First-principles data

Crystal	Symmetry	Functional	Remark	Mixing energy relative to La3Cu2 and La3Ni2 in the I4/mmm structure [meV atom⁻¹]
La6CuNi3	Amm2	MACE-MPA-0 (machine-learned potential)	doubtful: the cell and its end members may not have kept one structure	3.757